Calculated properties

[scalar-relativistic PBE0] pair of neutral Cr and Fe atoms in vacuum, lowest-energy state found, zero impact parameter, as a function of c.m. collision energy (remark: not checked against measurements): classical turning point at 1 eV = 1.795 Å, classical turning point at 3 eV = 1.544 Å, classical turning point at 10 eV = 1.277 Å, classical turning point at 30 eV = 1.099 Å, classical turning point at 100 eV = 0.886 Å, classical turning point at 300 eV = 0.691 Å
[scalar-relativistic MP2] pair of neutral Sr and Hf atoms in vacuum, lowest-energy state found, zero impact parameter, as a function of c.m. collision energy (remark: not checked against measurements; lacks spin-orbit coupling, which matters here): classical turning point at 1 eV = 2.492 Å, classical turning point at 3 eV = 2.182 Å, classical turning point at 10 eV = 1.776 Å, classical turning point at 30 eV = 1.485 Å, classical turning point at 100 eV = 1.185 Å
[scalar-relativistic Hartree-Fock] an isolated pair of neutral He and Co atoms, lowest electronic state found, head-on collision, by centre-of-mass energy (remark: not checked against measurements): classical turning point at 1000 eV = 0.2206 Å, classical turning point at 3000 eV = 0.1199 Å
[scalar-relativistic CCSD(T)] pair of neutral S and Bi atoms in vacuum, lowest-energy state found, zero impact parameter, as a function of c.m. collision energy (remark: not checked against measurements): classical turning point at 300 eV = 0.864 Å, classical turning point at 1000 eV = 0.619 Å, classical turning point at 3000 eV = 0.4304 Å